- one H substituting for O in amorphous In-Ga-Zn oxide (In:Ga:Zn = 2:1:3), 0 charge state, H–In bond lengths 1.93 Å and 2.00 Å, shortest H···O distance 2.54 Å: r²SCAN (remark: a learned potential made the glass) H Bader charge -0.48 e